stack of two identically oriented MoSe₂ monolayers gliding from the AbA BcB to the AbA CaC arrangement, under a vertical pressure of 2 GPa, sites lettered from the bottom, anions in capitals | rev-vdW-DF2 (remark: the same calculation in r2SCAN+rVV10 missed its lab check; sensitive to the choice of valence shells) | width of a shear domain wall (Frenkel-Kontorova model): 2.79 nm
a bilayer of MoSSe (S-Mo-Se from the bottom) on MoSSe (Se-Mo-S from the bottom) sliding from AbA BcB to AbA CaC stacking, sites lettered from the bottom, anions in capitals | r²SCAN+rVV10 (remark: this method missed its lab check) | width of a shear domain wall (Frenkel-Kontorova model): 3.96 nm
untwisted (0°) bilayer GaSe under in-plane interlayer translation from AbbA BccB to AbbA CaaC, sites lettered from the bottom, anions in capitals | LDA (remark: the same calculation in r2SCAN+rVV10 missed its lab check) | width of a shear domain wall (Frenkel-Kontorova model): 4.24 nm
antiparallel bilayer HfSe₂ sliding from AbC AcB to AbC BaC stacking, under a vertical pressure of 4 GPa, sites lettered from the bottom, anions in capitals | rev-vdW-DF2 (remark: the same calculation in r2SCAN+rVV10 missed its lab check; sensitive to the choice of valence shells) | width of a shear domain wall (Frenkel-Kontorova model): 2.64 nm
parallel bilayer BN on the sliding pathway with initial state Ab Bc and final state Ab Ca, under a vertical pressure of 8 GPa, sites lettered from the bottom, anions in capitals | LDA (remark: the same calculation in r2SCAN+rVV10 missed its lab check) | width of a shear domain wall (Frenkel-Kontorova model): 3.64 nm
antiparallel bilayer SnS₂ sliding from AbC AcB to AbC BaC stacking, under a vertical pressure of 1 GPa, sites lettered from the bottom, anions in capitals | rev-vdW-DF2 (remark: the same calculation in r2SCAN+rVV10 missed its lab check; sensitive to the choice of valence shells) | width of a shear domain wall (Frenkel-Kontorova model): 2.77 nm
antiparallel bilayer PtSe₂ sliding from AbC AcB to AbC BaC stacking, under a vertical pressure of 8 GPa, sites lettered from the bottom, anions in capitals | LDA (remark: the same calculation in r2SCAN+rVV10 missed its lab check) | width of a shear domain wall (Frenkel-Kontorova model): 1.48 nm
antiparallel bilayer PtS₂ sliding from AbC AcB to AbC BaC stacking, under a vertical pressure of 2 GPa, sites lettered from the bottom, anions in capitals | optB86b-vdW (remark: the same calculation in r2SCAN+rVV10 missed its lab check; sensitive to the choice of valence shells) | width of a shear domain wall (Frenkel-Kontorova model): 2.30 nm
untwisted (0°) bilayer InSe under in-plane interlayer translation from AbbA BccB to AbbA CaaC, at -4% biaxial strain, sites lettered from the bottom, anions in capitals | r²SCAN+rVV10 (remark: this method missed its lab check) | width of a shear domain wall (Frenkel-Kontorova model): 4.08 nm
bilayer of α-In2Se3-type Ga2Se3 (fourfold side up) on α-In2Se3-type Ga2Se3 (fourfold side down) sliding from AbBcA BaCcB to AbBcA CbAaC stacking, sites lettered from the bottom, anions in capitals | optB86b-vdW (remark: the same calculation in r2SCAN+rVV10 missed its lab check; sensitive to the choice of valence shells) | width of a shear domain wall (Frenkel-Kontorova model): 3.52 nm
bilayer of α-In2Se3-type In2S3 (fourfold side down) on α-In2Se3-type In2S3 (fourfold side up) sliding from AcBbA BcCaB to AcBbA CaAbC stacking, sites lettered from the bottom, anions in capitals | r²SCAN+rVV10 (remark: this method missed its lab check; a layer's own planes slip at some shifts, so it may keep its form only by symmetry) | width of a shear domain wall (Frenkel-Kontorova model): 3.68 nm
R-stacked bilayer H-MoTe₂ along the AbA BcB → AbA CaC sliding path, sites lettered from the bottom, anions in capitals | rev-vdW-DF2 (remark: the same calculation in r2SCAN+rVV10 missed its lab check; sensitive to the choice of valence shells) | width of a shear domain wall (Frenkel-Kontorova model): 3.26 nm